First-principles data

Q: What does r2SCAN+rVV10 give for a short-circuited Cu(001)/PbTiO₃(001)/Cu(001) capacitor with a tetragonal P4mm film (16 cation planes thick, ending in TiO2 below and PbO above, fcc Cu strained to fit the film, abrupt single-domain model, polarized toward the top interface, reached by spontaneous reversal from the opposite polarity, at the interface that the polarization points toward) (remark: not checked against measurements; the electrode is strained by up to 8.7%; the film reconstructed here)?
A: The number of contacts per unit area between film Pb and electrode Cu atoms is 6.6 per nm², the minimum distance between Pb in the film and Cu in the electrode is 2.57 Å and the average Pb–Cu contact length (Pb in the film, Cu in the electrode) is 2.57 Å.